Calculated properties

WSeS, 2D sheet, ε<sub>xx</sub> = +2.25%, other strain components zero, x ∥ shortest lattice vector / GFN1-xTB (tight binding) / hole mass (harmonic mean over directions) 0.753 m_e / energy relative to the unstrained cell 5.147 meV/atom / uniaxial stress, positive in tension 2.338 N/m
Zr2GeO6 (space group P-3m1) / rigid-ion Morse (force field) / elastic constant C44 238.9 GPa
ScInN<sub>2</sub> (space group R-3m), under an applied pressure of 2 GPa / r²SCAN / lowest optical phonon at the zone centre (negative if imaginary) 142.0 cm⁻¹ / mean electronic relative permittivity 8.072 / long-wavelength refractive index (mean over directions) 2.841 / birefringence (extraordinary less ordinary index) -0.075
α-CaF<sub>2</sub> / PBE0 / computed band gap 10.0 eV [experiment: band gap 12.0 eV (298 K)]
GaAl<sub>2</sub>BN<sub>4</sub> (space group Pm) / PBEsol / volume 9 Å³ per atom
YIn<sub>3</sub>N<sub>4</sub> (space group Pm-3m) / r²SCAN / energy of formation -0.4 eV per atom
LiSr<sub>2</sub>Mn<sub>3</sub>O<sub>6</sub> (space group Fmmm) / PBE+U / energy of formation -2.2 eV per atom
Mo<sub>3</sub>VS<sub>7</sub>Se (space group P3m1) / LDA / net moment 0.0 μB per atom
CaLa2HfO6 (space group P21/c) / PBE / volume 15 Å³ per atom
VHfCN (space group P4/mmm) / PBE (remark: doubtful) / spin polarisation near the Fermi level 11.06 % / largest spin moment on one atom 0.221 μB
BGaAlP<sub>3</sub> (space group Imm2) / PET-MAD-S 1.6 (machine-learned potential) / shear modulus (Hill average) 68.57 GPa / Young's modulus (Hill average) 167.8 GPa / Poisson's ratio (Hill average) 0.224 / Vickers hardness (empirical estimate) 10.35 GPa / longitudinal speed of sound in a polycrystal 7.739 km/s / transverse speed of sound in a polycrystal 4.617 km/s
TiWAl6 (space group P4/mmm) / WC / density of states within about 0.2 eV of the Fermi level 0.355 states/eV per atom
ZnSiN<sub>2</sub> (space group R-3m) / MACE-MPA-0 (machine-learned potential) / volume 9 Å³ per atom
Mo<sub>2</sub>Se<sub>2</sub>TeS, 2D sheet, biaxial in-plane strain ε = +3% / PBE / work function 5.1 eV
rutile-type ZrO<sub>2</sub>, (100) biaxial strain, ε = +1.2% / rigid-ion Morse (force field) / energy relative to the unstrained cell 3.576 meV/atom / mean in-plane stress, positive in tension 3.715 GPa
MgZnO<sub>2</sub> (space group P3m1) / PBEsol (remark: doubtful) / hole mass (harmonic mean over directions) 0.743 m_e